Computed values

According to RPBE at r2SCAN's lattice, the O_As–Si_Al center in zinc-blende aluminium arsenide (charge state +1, C_3v symmetry) has an average O–Al bond length (3 bonds of the defect O, 64-site supercell, single k-point) of 1.924 angstrom and an average Si–As bond length (3 bonds of the defect Si, 64-site supercell, single k-point) of 2.381 angstrom.

At the HSE06 at r2SCAN's lattice level, O on N's site next to a vacancy of Al in wurtzite AlN in P63mc (charge -2, Cs symmetry) shows a ⟨d(O–Al)⟩ over 3 Al neighbors of the defect O of 1.821 angstrom.